According to DFT (r2SCAN), Ga5Al3GeO14 [R3] has a magnetization M of 0.0 μB/atom.
At the r²SCAN+rVV10 level, BaAgTeF [P4/mmm] shows a theoretical density of 6.51 g/cm3, an energy above the convex hull of competing phases of 42 meV/atom and a cohesive energy of 4.37 eV per atom.
At the the study of a defect (r²SCAN, against HSE06's band edges) level, Sn on Sb's site in BiSbO3 [Pna21] shows a dopant defect formation energy with E_F at the centre of the gap of 1.52 eV.
According to DFT (r2SCAN), Ag2Te2O7 [Imma] has a theoretical density of 6.84 g/cm3, an energy above the convex hull of competing phases of -1 meV/atom and a cohesive energy of 3.51 eV per atom.
According to DFT-PBEsol, YMgF5 [C2/c] has an average volume per atom of 14 Å^3/atom.
According to DFT (r2SCAN), Sr14Ni7O27 [P321] has a calculated band gap of 1.4 eV.
At the HSEsol level, CuIn26As26I [R3m] shows an average volume per atom of 28 Å^3/atom.
According to DFT (r2SCAN), CsSc2ZrAsTe3 [R3m] has a B_0 of 50 GPa.